DFT-PBEsol run on ScYAlN3 [P3m1] (remark: without LO-TO splitting) finished: ω_max(Γ) = 659 1/cm
DFT-PBEsol run on O4 Ti1 W1 [#65] (remark: without LO-TO splitting) finished: ω_max(Γ) = 690 1/cm
DFT-PBEsol run on GaNbC2 [P63mc], +3% biaxial strain in the (11-20) plane (remark: without LO-TO splitting) finished: ω_max(Γ) = 768 1/cm
DFT-PBE run on full-Heusler Co2CrSi (remark: without LO-TO splitting) finished: ω_max(Γ) = 306 1/cm